Calculated properties

Sn3SiGe4 (Pm) | MS-B86bl (remark: doubtful: it includes the strain energy of another functional's geometry) | alloy formation enthalpy from the Pmna parent compounds SnGe and SiGe 36.55 meV/atom